RPBE//r²SCAN+rVV10 run on hydroxylated (101) surface of α-cristobalite SiO2, initially with 4.9 single silanol groups nm⁻², after adsorbing 3.7 HCl nm⁻², reaction HCl(g) → HCl(surface, split or whole), 1.63 nm² surface cell (remark: not checked against measurements) finished: mean energy change of the reaction on going from zero to this coverage = -0.12 eV, avg. reaction energy, initial coverage 2.5 nm⁻², final coverage as stated = 0.03 eV
r²SCAN+rVV10 run on rearranged form of bare β-Si3N4(0001), after replacing 2 N by 3 O at 4.0 places per nm², reaction 2 N(surface) + 3/2 O2(g) → 3 O(surface) + N2(g), 1.50 nm² cell (remark: not checked against measurements; a rebuilt layer, which a real surface needn't reach; its edge-sharing tetrahedra may be unusually reactive) finished: mean energy change of the reaction on going from zero to this coverage = -11.10 eV